{"formula": "InGaZnO4 in the amorphous phase", "case": "O atom (neighbours Ga at 1.85 Å (which has 4 O), In at 2.10 Å (5 O), In at 2.14 Å (5 O)), defect-free, quenched sample 4, 1 eV broadening, energy scale calibrated to ZnO's measured peak", "xc": "r2SCAN with half a core hole", "remark": "such values missed their lab check; a learned potential made the glass", "onset of the O K-edge absorption (where the cross-section reaches 0.25 Mb) [eV]": 532.02, "centroid of the O K-edge absorption (over 528 to 548 eV) [eV]": 538.50, "peak energy of the O K-edge absorption (the only peak) [eV]": 536.0}
{"formula": "amorphous mixed oxide of indium, gallium and zinc in the atomic proportions 3:1:2", "case": "O atom (neighbours Ga at 1.86 Å (which has 5 O), Zn at 1.94 Å (4 O), Ga at 2.00 Å (5 O), Zn at 2.08 Å (4 O)), defect-free, quenched sample 2, 1 eV broadening, energy scale calibrated to ZnO's measured peak", "xc": "r2SCAN with a full core hole", "remark": "such values missed their lab check; a learned potential made the glass", "onset of the O K-edge absorption (where the cross-section reaches 0.25 Mb) [eV]": 532.91, "centroid of the O K-edge absorption (over 528 to 548 eV) [eV]": 539.03, "peak energy of the O K-edge absorption (1st of 3 peaks) [eV]": 534.9, "peak energy of the O K-edge absorption (2nd of 3 peaks) [eV]": 539.8, "peak energy of the O K-edge absorption (3rd of 3 peaks) [eV]": 545.6}
{"formula": "amorphous In-Zn-O with In:Zn = 1:3", "case": "O atom (neighbours Zn at 1.93 Å (which has 4 O), Zn at 2.08 Å (4 O), In at 2.13 Å (4 O), In at 2.48 Å (6 O); 1.81 Å from the defect) at an O vacancy (charge +2; the missing O was bonded to 4 In; nearest metals In at 2.2 Å, In at 2.5 Å, In at 2.6 Å, In at 2.6 Å and Zn at 2.9 Å), 1 eV broadening, energy scale calibrated to ZnO's measured peak", "xc": "LAK with a full core hole on r2SCAN geometries", "remark": "such values missed their lab check; a learned potential made the glass", "onset of the O K-edge absorption (where the cross-section reaches 0.25 Mb) [eV]": 531.65, "centroid of the O K-edge absorption (over 528 to 548 eV) [eV]": 537.94, "peak energy of the O K-edge absorption (1st of 2 peaks) [eV]": 533.2, "peak energy of the O K-edge absorption (2nd of 2 peaks) [eV]": 542.4}
{"formula": "amorphous In-Ga oxide (In:Ga = 3:1)", "case": "O atom (neighbours Ga at 1.86 Å (which has 4 O), Ga at 1.92 Å (5 O), In at 2.14 Å (6 O)), defect-free, quenched sample 2, 1 eV broadening, energy scale calibrated to ZnO's measured peak", "xc": "LAK with a full core hole on r2SCAN geometries", "remark": "such values missed their lab check; a learned potential made the glass", "onset of the O K-edge absorption (where the cross-section reaches 0.25 Mb) [eV]": 531.74, "centroid of the O K-edge absorption (over 528 to 548 eV) [eV]": 539.20, "peak energy of the O K-edge absorption (1st of 5 peaks) [eV]": 533.3, "peak energy of the O K-edge absorption (2nd of 5 peaks) [eV]": 539.3, "peak energy of the O K-edge absorption (3rd of 5 peaks) [eV]": 541.6, "peak energy of the O K-edge absorption (4th of 5 peaks) [eV]": 544.3}